Simulation summary

At the r²SCAN level, an O atom (bonded to 2 In, 1 Ga and 1 Zn; to 1 In, 1 Ga and 1 Zn without the defect; 2.93 Å from the defect) at an O vacancy (charge 0; the missing O was bonded to 1 Ga and 2 Zn; nearest metals Ga at 1.5 Å, Zn at 1.5 Å, Zn at 2.2 Å, Ga at 3.2 Å and Ga at 3.6 Å) in amorphous InGaZnO4 (remark: such values missed their lab check; a learned potential made the glass) shows a ¹⁷O NMR quadrupolar coupling parameter C_Q of 2.25 MHz and an EFG asymmetry parameter η of 0.86.